Simulation summary

Calculations on Rh on Ge's site in Ge3Si13 in P1 with r²SCAN, against HSE06's band edges yield a donor level below the CBM of 0.51 eV, a defect acceptor level above the valence band edge of 0.88 eV and a distance of the deepest charge transition level from the closer band edge of 0.51 eV.

With r²SCAN, against HSE06's band edges, we obtain for Co_i in triclinic CaO5Si2 a donor level below the CBM of 2.31 eV, a defect acceptor level above the valence band edge of 5.59 eV and a distance of the deepest charge transition level from the closer band edge of 2.31 eV.

With r²SCAN+rVV10, against HSE06's band edges, we obtain for Ge_V in O5V2 in Pnma, #62 a donor level below the CBM of 1.68 eV, a defect acceptor level above the valence band edge of 2.50 eV and a distance of the deepest charge transition level from the closer band edge of 1.68 eV.

With r²SCAN+rVV10, against HSE06's band edges, we obtain for P_S in KS2Y in R-3m, #166 a donor level below the CBM of 2.50 eV, a defect acceptor level above the valence band edge of 1.34 eV and a distance of the deepest charge transition level from the closer band edge of 1.34 eV.